Simulation summary

HISS predicts that As replacing O (As_{O}) in baddeleyite-type hafnium dioxide (on the O site with 3 Hf neighbours at a mean 2.08 Å, net spin 0 μB at charge +7 and 1 μB at charge +6) (remark: it has rearranged away from the named sites; one charge is never the lowest (negative U); an unsure charge correction; such values missed their lab check) has a reorganization energy in charge state +7, from the optimized geometry of charge state +6 of 2.52 eV and a reorganization energy in charge state +6, from the optimized geometry of charge state +7 of 2.48 eV.